Calculated properties

Task: estimate the LDA result for neutral V_Pt (site 3 of 4) in orthorhombic Pt2GeSi (Pmc21, no. 26) (32-atom cell, μ_i = μ_i(pure element)) (remark: doubtful: it includes the strain energy of another functional's geometry).
Answer: formation energy 1.85 eV

Task: estimate the PET-OMAD-S (machine-learned potential) result for trigonal RbSnInCl6 (rubidium tin indium chloride) (P312, no. 149).
Answer: lowest optical-branch frequency at the BZ center (negative for an imaginary mode) -31.61 cm-1

Task: estimate the PET-OMat-S (machine-learned potential) result for Li_Cu (site 3 of 3) in orthorhombic Sr2Cu4AlGe3 (strontium copper aluminum germanide) (C222, no. 21) (substitution level 1/12).
Answer: substitution energy 0.26 eV

Q: What does PBEsol give for a (1 1 0)-oriented surface of orthorhombic distrontium silicide (Pnma, no. 62) (d_slab = 6.4 Å)?
A: The vacuum work function is 2.53 eV.

Task: estimate the HSE06 result for the (100) surface of ZrCoCu2 (I4/mmm) (3.6 Å film).
Answer: vacuum work function 3.62 eV

Task: estimate the SevenNet-l3i5 (machine-learned potential) result for Sc3SnO (P4/mbm) (remark: doubtful).
Answer: longitudinal sound velocity v_l (polycrystalline) 5.306 km/s, transverse wave speed c_T in a polycrystalline solid 3.184 km/s and θ_D from the mean sound velocity 406.7 K

Q: What does r2SCAN give for monoclinic Ga6NAs4Sb (Cm, no. 8)?
A: The length of lattice vector a is 14.71 Å, the lattice parameter b is 3.911 Å and the c is 9.314 Å.

Task: estimate the HSE06 result for P substituting for As in MgPd7Sb2As2 (C2/m) (1 in 8).
Answer: DOS within ~0.4 eV of E_F 0.363 states/eV per atom

Q: What does HSE06 give for P substituting for C in Nb3Al2C (P4132) (1 in 4)?
A: The computed E_LUMO − E_HOMO is 0.000 eV.

Q: What does HISS give for a sheet of PdN2O6 (P21/c) (1 layer)?
A: The computed band gap E_g is 4.83 eV.

Q: What does r2SCAN+SOC give for S_P (site 1 of 2) in hexagonal Sc4P3Te (P63/mmc, no. 194) (substitution level 1/18)?
A: The DOS within ~0.4 eV of E_F is 0.299 states/eV per atom.

Task: estimate the HSE06 result for a (10-10)-oriented surface of trigonal Ti6Pb2O (titanium lead oxide) (P-3m1, no. 164) (d_slab = 10.3 Å).
Answer: computed band gap E_g 0.00 eV

Task: estimate the r2SCAN result for Mg4Ag3 (I4/mmm).
Answer: length of lattice vector a 3.333 Å, c 23.45 Å, ρ_calc 5.363 g/cm^3, mean distance to the closest neighbouring atom 2.844 Å and smallest interatomic separation 2.828 Å

Task: estimate the HSE06+D3(BJ) result for trigonal Hf5SSe9 (P3m1, no. 156).
Answer: computed maximum bandgap in the neighbourhood of the Fermi energy 1.143 eV and computed E_LUMO − E_HOMO 1.143 eV

Task: estimate the r2SCAN result for a (10-11)-oriented surface of hexagonal ScFe6Ge6 (scandium iron germanide) (P6/mmm, no. 191) (d_slab = 3.8 Å) (remark: not the ground state).
Answer: net magnetization 1.09 μB/atom

Q: What does EAM (force field) give for tetragonal CoPt2Pd intermetallic (P4/mmm, no. 123) (remark: without LO-TO splitting)?
A: The ω_max(Γ) is 242 cm-1.

Task: estimate the r2SCAN result for monoclinic La3YNi4O10 (lanthanum yttrium nickel oxide) (Pm, no. 6).
Answer: mean atomic volume 12.7 Å3/atom

Q: What does PBEsol give for Pt_Ni (8-fold site) in CaCu5-type YbNi5 (substitution level 1/30)?
A: The spin polarisation of the electronic states near the Fermi level is -40.33 % and the maximum local spin moment is 0.467 Bohr magnetons.

Q: What does HSE06 give for orthorhombic TaV2Co5 intermetallic (Cmmm, no. 65)?
A: The DOS within ~0.4 eV of E_F is 0.601 states/eV per atom.

Task: estimate the r2SCAN+rVV10 result for the (10-10) surface of Cu2FeAlO4 (P-3m1) (12.2 Å film).
Answer: maximum local spin moment 4.013 Bohr magnetons

Q: What does r2SCAN+D3(BJ) give for As_Se (site 2 of 4) in hexagonal NbMo3Se8 (niobium molybdenum selenide) (P-6m2, no. 187) (substitution level 1/24)?
A: The length of lattice vector a is 3.346 Å, the c is 25.66 Å, the average nearest-neighbor distance at the 3-coordinate dopant site is 2.528 Å and the ΔV_atom/V_atom is -0.508 %.

Q: What does r2SCAN give for Cu_Zn (site 5 of 6) in trigonal Cd2Zn6S5Te3 (P3m1, no. 156) (substitution level 1/18)?
A: The substitution energy is 0.95 eV.

Q: What does PBEsol give for orthorhombic MnPt4Zn3 intermetallic (Pmmm, no. 47)?
A: The DOS within ~0.4 eV of E_F is 0.290 states/eV per atom, the spin polarisation of the electronic states near the Fermi level is -0.32 %, the G_Hill is 76.16 GPa, the VRH Young's modulus is 202.8 GPa, the highest Gamma-point phonon wavenumber of the calculated cell is 229.1 cm-1 and the maximum local spin moment is 3.840 Bohr magnetons.

Task: estimate the MGGAC result for a (0 0 1)-oriented surface of monoclinic Ag2Al intermetallic (C2/c, no. 15) (d_slab = 6.9 Å).
Answer: vacuum work function 4.75 eV